[MGGAC] BaZn2Sb2 (space group P-3m1, No. 164), (11-20) surface, 9.1 Å film: electron affinity (EA) = 2.72 eV
[HISS] AgAuCl4, neutral Cl-on-Au antisite defect (Cl_Au) in a sheet, 36-atom cell: electron affinity (EA) = 5.36 eV
[r²SCAN] Ba2GaAsP (space group Pmmn, No. 59), (100) surface, 8.6 Å film: electron affinity (EA) = 2.69 eV
[PBEsol] ordered Mg0.5Cd0.5S (space group Pna21, No. 33), (010) surface, 4.1 Å film: electron affinity (EA) = 3.55 eV
[HSEsol] SrAuP (space group P213), (001) surface, 9.8 Å film: electron affinity (EA) = 3.47 eV
[vdW-DF-C09] Ca2MoN3 (space group P-1, No. 2), (100) surface, 9.8 Å film: electron affinity (EA) = 1.74 eV
[LDA] Y2CBr2 (space group R-3m, No. 166), nanosheet, 2 layers: electron affinity (EA) = 5.10 eV
[PBEsol] CuAlTe2, neutral Te monovacancy (V_Te) (site 1 of 2) in a sheet, 36-atom cell: electron affinity (EA) = 3.59 eV
[HSE06] FrAuI2Cl (space group I4/mmm), (100) surface, 4.1 Å film: electron affinity (EA) = 4.69 eV
[rVV10] NbS2F2 (space group P-1), sheet, 2 layers: electron affinity (EA) = 4.03 eV
[GAM] Sc6TaO12 (space group R-3, No. 148), (11-20) surface, 9.2 Å film: electron affinity (EA) = 2.01 eV
[HSE06] MgBeZn2O4 (space group I-42m, No. 121), (100) surface, 8.8 Å film: electron affinity (EA) = 5.02 eV
[HSE06] Cd2HgS2Se (space group Imm2, No. 44), (010) surface, 6.3 Å film: electron affinity (EA) = 4.03 eV
[HSE06] MgCd4S3Se2 (space group R3m, No. 160), (11-20) surface, 4.2 Å film: electron affinity (EA) = 3.40 eV
[LDA] SnZnSeTe (space group P63mc, No. 186), nanosheet, 2 layers (remark: doubtful): electron affinity (EA) = 5.46 eV
[r²SCAN+rVV10] SiSbTe3 (space group R-3, No. 148), nanosheet, 4 layers: electron affinity (EA) = 3.98 eV
[HSE06+D3] SbAsTe3 (space group C2/m), sheet, 2 layers: electron affinity (EA) = 4.19 eV
[HSE06] HfZrPtSe6 (space group Cm, No. 8), nanosheet, 2 layers: electron affinity (EA) = 4.54 eV
[LDA] Pb6S2SeTe3 (space group C2/m), (010) surface, 13.2 Å film: electron affinity (EA) = 4.05 eV
[PBEsol] BaZnO2 (space group Pna21, No. 33), (010) surface, 3.7 Å film: electron affinity (EA) = 1.41 eV
[HSE06+D3] Hf2S3Se (space group P21/m), sheet, 3 layers: electron affinity (EA) = 4.98 eV
[r²SCAN+D3(BJ)] ScAlCl6 (space group R3, No. 146), nanosheet, 1 layer: electron affinity (EA) = 4.01 eV
[r²SCAN+rVV10] GeO (space group Pmn21), sheet, 2 layers: electron affinity (EA) = 3.22 eV
[r²SCAN] CsBC2F8 (space group P21/m, No. 11), (010) surface, 11.3 Å film: electron affinity (EA) = 0.61 eV
[LDA] SrIn2N2 (space group P63/mmc, No. 194), (11-20) surface, 7.0 Å film: electron affinity (EA) = 2.99 eV
[PBEsol] CaHgO2 (space group R-3m, No. 166), (11-20) surface, 7.1 Å film: electron affinity (EA) = 2.54 eV
[HSE06] SnGe4Si (space group I-4m2, No. 119), (100) surface, 4.1 Å film, hydrogen-capped: electron affinity (EA) = 2.86 eV
[HSE06] AgMnO4 (space group P21/c, No. 14), (010) surface, 4.2 Å film: electron affinity (EA) = 5.04 eV
[WC] RbScS2 (space group R-3m), (11-20) surface, 11.4 Å film: electron affinity (EA) = 2.23 eV
[r²SCAN+rVV10] ordered In0.25Ga0.75Se, Al at the Ga position (Al_Ga) (site 3 of 3) in a sheet, 1 in 12 (remark: doubtful): electron affinity (EA) = 3.85 eV
[HSE06] Rb3HCl2, (11-20)-oriented film, about 9 Å thick ({110} on the underlying cubic axes): electron affinity (EA) = 0.84 eV
[HISS] BaMgH4 (space group Cmcm, No. 63), (110) surface, 3.9 Å film: electron affinity (EA) = 1.32 eV